rev-vdW-DF2 gives Au₅AgSi (P4/mmm) an energy of formation of 0.0 eV per atom.
DFT (r2SCAN) gives CoNd₅Te₂ (I4/mcm) an energy of formation of -0.8 eV per atom.
hybrid DFT (HSE06) predicts that ilmenite-type NbNaO₃ (R-3) (temperature: 300) has a lattice thermal conductivity in its best direction at 300 K by the Boltzmann equation in HSE06 of 5.85 W/(m K), a mean lattice thermal conductivity with one isotope of each element at 300 K by the Boltzmann equation in HSE06 of 4.76 W/(m K), a share of the heat-carrying phonons' scattering that is by four-phonon collisions at 300 K by the Boltzmann equation in HSE06 of 8.1 %, a free path beyond which half of the heat is carried at 300 K by the Boltzmann equation in HSE06 of 22.1 nm, a lattice thermal conductivity along a at 300 K by the Boltzmann equation in HSE06 of 5.85 W/(m K) and a lattice thermal conductivity along b at 300 K by the Boltzmann equation in HSE06 of 5.85 W/(m K).
r2SCAN+rVV10 gives the (110) Zn₃MgO₄ surface (Pmn2₁) a surface energy of 1.4 J/m².
r2SCAN+rVV10 predicts that the (100) VZn₂N₃ surface (Cmc2₁) has an ionization potential of 5.5 eV.
hybrid DFT (HSE06) gives AlScN₂ (Pmc2₁) a lattice thermal conductivity along a at 300 K by the Boltzmann equation in HSE06 of 61.50 W/(m K), a lattice thermal conductivity along b at 300 K by the Boltzmann equation in HSE06 of 40.25 W/(m K), a lattice thermal conductivity along c at 300 K by the Boltzmann equation in HSE06 of 58.61 W/(m K), a free path beyond which half of the heat is carried at 300 K by the Boltzmann equation in HSE06 of 79.5 nm, a mean lattice thermal conductivity with one isotope of each element at 300 K by the Boltzmann equation in HSE06 of 53.51 W/(m K) and a share of the heat-carrying phonons' scattering that is by four-phonon collisions at 300 K by the Boltzmann equation in HSE06 of 3.0 %.
DFT (r2SCAN) gives PdCoAs₄ (P2₁/c) a density of 7.65 g/cm³, an energy above competing phases of 63 meV/atom, a cohesive energy of 3.62 eV/atom and a states at Fermi level of 0.43 per eV per atom.
HSE06, on the structure from r2SCAN gives chalcopyrite GaCuS₂ (I-42d) an electronic permittivity in HSE06 of 6.45. Experiment gives it an electronic permittivity of 6.15 (298 K).
r2SCAN+U gives Ca₂CuAs₂O₈ (C2/m) a density of 3.87 g/cm³ and an energy above competing phases of 37 meV/atom.
DFT (r2SCAN) gives SrCa3O4 (R-3m) an electronic permittivity by r2SCAN of 3.54.
r2SCAN+rVV10, from the Fermi surface predicts that Cs2Hf3Se6 (C2/m) has a mean plasma frequency of 3.06 eV.
r2SCAN, quasi-harmonic to first order gives DyTaN2 (Pnma) a mean linear thermal expansion at 300 K by r2SCAN of 6.1 10⁻⁶/K, a mean linear thermal expansion from 300 to 1000 K by r2SCAN of 6.99 10⁻⁶/K, a mean Grüneisen parameter at 300 K by r2SCAN of 1.59 and a thermal pressure coefficient at 300 K by r2SCAN of 4.20 MPa/K.
r2SCAN+U gives FeCaNa₃O₄ (P-1) a volume of 14 Å³ per atom.
DFT (r2SCAN) gives GaK₃Te₃ (P2₁/c) a lattice thermal conductivity in its best direction at 300 K by the Boltzmann equation in r2SCAN of 0.48 W/(m K).
AMSET without the carriers' screening of phonons (r2SCAN's bands fitted to HSE06's, with spin-orbit coupling) gives CdI2-type SiS₂ a mobility with 10¹⁹ holes per cm³ at 600 K by AMSET of 12 cm²/(V s).
DFT (r2SCAN) gives Sc₃O₆B (Cm) a volume of 11 Å³ per atom.
r2SCAN0 gives Al₂Ca₃Si₃O₁₂ garnet an electronic permittivity of 2.88, a lowest optical vibration at Γ of 158 cm⁻¹ and a highest vibration at Γ, with the longitudinal shift of 1040 cm⁻¹.
Boltzmann equation in r2SCAN+rVV10 gives Ba₃AsP₂ (P-62m) a share of the lattice thermal conductivity that is tunnelling between modes at 300 K by the Boltzmann equation in r2SCAN of 6.93 %, a ratio of the best direction's lattice thermal conductivity to the worst's at 300 K by the Boltzmann equation in r2SCAN of 1.05, a lattice thermal conductivity in its worst direction at 300 K by the Boltzmann equation in r2SCAN of 1.82 W/(m K), a mean width of the phonons, as a share of their frequency, at 300 K by the Boltzmann equation in r2SCAN of 2.71 % and a mean lattice thermal conductivity at 300 K by the Boltzmann equation in r2SCAN of 1.88 W/(m K).
r2SCANh predicts that Ga₂Mg₂CaN₄ (Cm) (remark: without LO-TO splitting) has a top optical phonon of 765 cm⁻¹.
r2SCAN+U gives TiV2O4 (Fd-3m) a free path beyond which half of the heat is carried at 300 K by the Boltzmann equation in r2SCAN+U of 89.9 nm and a share of the heat-carrying phonons' scattering that is by four-phonon collisions at 300 K by the Boltzmann equation in r2SCAN+U of 6.9 %.
DFT-PBEsol gives Bi₈Pt₃Rh (P2/m) a resistivity at 300 K of a square wire 8 nm wide of 37.1 μΩ cm.
DFT (r2SCAN) gives CuSrNa (Cmcm) a density of 3.00 g/cm³, an energy above competing phases of 34 meV/atom, a cohesive energy of 2.27 eV/atom and a states at Fermi level of 0.52 per eV per atom.
DFT (r2SCAN) gives the (201) ullmannite-type NiSbSe surface (without spin polarization) a work function of 4.7 eV.
perturbation theory (r2SCAN) gives InKTe₂ (I4/mcm) an electronic permittivity, as AMSET was given it of 6.9.
hybrid DFT (HSE06) predicts that YNbO2(SeO3)2 (P21/c) has a volume of 17 Å³ per atom.
AMSET without the carriers' screening of phonons (r2SCAN's bands fitted to HSE06's, with spin-orbit coupling) gives In₂Ba₂O₅ (Ima2) a share of polar phonons in the pure crystal's scattering of holes at 900 K of 98 %, a ratio of the best axis's peak power factor with holes at 900 K by AMSET to the worst axis's at that doping of 770.1, a peak power factor with holes at 900 K by AMSET along the best axis of 4.2 μW/(cm K²), a conductivity with 10¹⁹ holes per cm³ at 900 K by AMSET of 5 S/cm and a mobility with 10¹⁹ holes per cm³ at 900 K by AMSET of 3 cm²/(V s).
DFT (r2SCAN) predicts that BaLu2O4 (Pnma) has an energy of formation of -3.6 eV per atom.
DFT (r2SCAN) predicts that Pt₃Rh₁₃ (Amm2) has a bulk modulus of 281 GPa.
hybrid DFT (HSE06) gives stannite-type HgCu₂GeTe₄ (temperature: 300) (remark: k-mesh untested) a lattice thermal conductivity in its best direction at 300 K by the Boltzmann equation in HSE06 of 2.86 W/(m K), a mean lattice thermal conductivity with one isotope of each element at 300 K by the Boltzmann equation in HSE06 of 2.70 W/(m K), a lattice thermal conductivity along a at 300 K by the Boltzmann equation in HSE06 of 2.86 W/(m K), a lattice thermal conductivity along b at 300 K by the Boltzmann equation in HSE06 of 2.86 W/(m K) and a lattice thermal conductivity along c at 300 K by the Boltzmann equation in HSE06 of 2.29 W/(m K).
DFT (r2SCAN) gives ZrScN (P-6m2) a bulk modulus of 124 GPa.
DFT (r2SCAN) predicts that FeMnLiO₄ (Imma) has an energy of formation of -2.0 eV per atom.
DFT (r2SCAN) predicts that Co3Pt5 (Cmmm) has an energy of formation of -0.1 eV per atom.